crystal, case, theory, remark, mean surface-adsorbate C-Mo bond length [angstrom], mean surface-adsorbate O-Mo bond length [angstrom], average Bader partial charge of the largest surface-bound fragment of a molecule [e], "supercell dipole moment change from the uninhibited surface, positive when the positive end points to the vacuum [e Å]"
bare Mo(110) surface, "full inhibitor layer of acetic acid (bound by AcOH → C2H3O* + O* + ½ H2), 1.54 nm² cell, 3.9 molecules per nm²", r2SCAN+rVV10, the first product reacted further, 2.27, 2.21, -1.07, 0.65